Calculated properties

In-Ga-Zn oxide (amorphous, 3:1:2 metal atomic ratio), mean spectrum of 8 random O atoms, pristine, quenched model 7, 1 eV broadening, energies calibrated against the measured ZnO peak by LAK with a full core hole on r²SCAN geometries (remark: such values missed their lab check; a learned potential made the glass) => oxygen K-edge XAS onset (0.25 Mb cross-section threshold) 531.60 eV, O K-edge XAS centroid (528–548 eV) 538.38 eV, oxygen K-edge absorption peak energy (1st of 2 peaks) 533.6 eV, O K-edge NEXAFS peak energy (2nd peak out of 2) 537.8 eV
iridium dioxide (P4₂/mnm), Ag incorporated on the O sublattice by optB86b-vdW on r²SCAN geometries (remark: not checked against measurements) => defect formation energy of dissolved Ag, chemical potentials set by bulk Ag and O₂ 6.77 eV
initially unmodified, bare monoclinic WO₃(001) in which 1.8 O per square nanometre have each given way to 2 Cl, reaction O(surface) + Cl2(g) → 2 Cl(surface) + 1/2 O2(g), simulation cell with a 1.08 nm² cross-section parallel to the surface by r²SCAN+rVV10 (remark: not checked against measurements) => average reaction energy from zero to this coverage -0.08 eV
CNTi₂ (I4₁/amd), Geᵢ migration, alloy with an ordered atomic arrangement by DFT-r2SCAN => Bader charge on Ge in the most stable configuration -0.51 e, m_Ge, lowest-energy state 0 μB, relaxation volume in the lowest-energy state 21.9 Å³, shortest Ge-C distance in the lowest-energy state 1.85 Å, shortest Ge-Ti distance in the lowest-energy state 2.33 Å
wurtzite gallium(III) nitride, Sc incorporated on the Ga sublattice complexed with a N vacancy defect, charge -1, spin 1, about Cs symmetry, nucleus: N with 4 Ga at 1.94 to 1.99 Å, 4.33 Å from the atom with the most spin, mean of 2 alike by PBEsol on HSE06 geometries (remark: the ground state is unsure) => isotropic ¹⁴N hfcc 8.00 MHz, ¹⁴N anisotropic hyperfine constant b (A∥ = a + 2b) 0.87 MHz, e²Qq/h (¹⁴N) 0.18 MHz, ∫(ρ↑ − ρ↓) dV over the atom's Voronoi cell 0.038 electrons
In-Ga-Zn oxide (amorphous, 1:1:4 metal atomic ratio), In atom (neighbours O at 2.10, 2.14, 2.15, 2.16 and 2.36 Å; nearest metal In at 3.23 Å; 3.93 Å from the defect) at an O vacancy with one H 3.6 Å away (charge 0; as H on metal; the missing O was bonded to 2 In and 2 Zn; the metals nearest to the vacant site are In at 1.9 Å, In at 2.2 Å, Zn at 2.3 Å, Zn at 2.5 Å and In at 3.5 Å) by HSE06 on r²SCAN geometries (remark: a learned potential made the glass; it may ionize in a larger cell; this form is never the stable one in HSE06) => s-orbital spin population in the atom's PAW sphere 0.002 electrons, spin-up minus spin-down p occupancy of the atom's PAW sphere 0.001 electrons, n_d↑ − n_d↓ in the atom's PAW sphere 0.000 electrons
rutile GeO2 (P42/mnm), Ir on Ge's site, in the growth that favours it most, with chemical potentials relative to the elements of -0.66 eV for Ir and -3.25 eV for Ge by r²SCAN with HSE06 band edges (remark: the defect may not keep this charge in a larger cell; not checked against measurements) => formation energy in the +3 charge state with the Fermi level at the valence band maximum -1.40 eV
Re3 cluster on Rh(111), lowest-energy isomer identified, without surface reaction by DFT-PBEsol (remark: the same calculation in r2SCAN+rVV10 missed its lab check) => cluster binding energy per atom vs. separated adatoms on the surface (positive = bound) 0.88 eV, reaction energy for cluster(N) → cluster(N−1) + isolated adatom, all adsorbed 1.78 eV, formation energy per atom with respect to bulk metal 1.81 eV, E_b = (E_slab + n E_atom − E_cluster/slab)/n 6.97 eV
zinc-blende gallium(III) arsenide (F-43m), Ga-on-As antisite complexed with Si incorporated on the As sublattice, charge 0, spin 1/2, about C1 symmetry, nucleus: Ga with 3 As at 2.42 to 2.49 Å and 1 Ga at 2.50 Å, 2.5 Å from the atom with the most spin by DD-PBE0 on HSE06 geometries (remark: sensitive to the k-mesh) => ∫(ρ↑ − ρ↓) dV over the atom's Voronoi cell 0.088 electrons
In-Ga-Zn oxide (amorphous, 2:1:2 metal atomic ratio), O atom (bonded to 1 Ga and 2 Zn; to 1 In, 1 Ga and 2 Zn without the defect; 3.36 Å from the defect) at an O vacancy with one H 2.1 Å away (charge -1; as H on metal; the missing O was bonded to 3 In and 1 Zn; the metals nearest to the vacant site are Zn at 1.7 Å, In at 1.7 Å, In at 2.1 Å, In at 2.6 Å and Zn at 3.6 Å) by LAK on r²SCAN geometries (remark: such values missed their lab check; a learned potential made the glass; it may ionize in a larger cell; metals trap two of the electrons, and in HSE06 such forms are almost never as stable as charge +1; the sign means little, as η is near 1) => ¹⁷O C_Q 2.57 MHz
zinc-blende indium(III) phosphide, As incorporated on the In sublattice, total magnetic moment 0 μB for q = +2 and 1 μB for q = +1 by DFT-r2SCAN (remark: such values missed their lab check) => luminescence band width at 0 K for capture of an electron by the defect with charge +2 0.19 eV
Cl-doped 2H-WS₂ (P63/mmc) with 2.08% of S sites substituted (7.7×10²⁰ cm⁻³), 3D bulk layered phase, charge-neutral ordered dopants, undoped r2SCAN+rVV10 cell, 3m dopant site, no spin-orbit by TASK on r²SCAN+rVV10 geometries (remark: not checked against measurements; another form is close in energy, and other methods may prefer it; its carriers are neither clearly free nor bound) => calculated mean energy of the in-gap dopant band (majority spin, VBM = 0) 1.35 eV, calculated E_bottom(in-gap impurity band, majority spin) − E_V 1.09 eV, calculated energy above E_v of the top of the majority-spin impurity band in the band gap 1.46 eV, majority-spin in-gap impurity band (IB) filling factor 43 %, projection of the spin-up (majority) in-gap impurity band onto the Cl atom 8 %, percentage of the dopant-induced majority-spin band in the gap residing on the atoms next to chlorine 55 %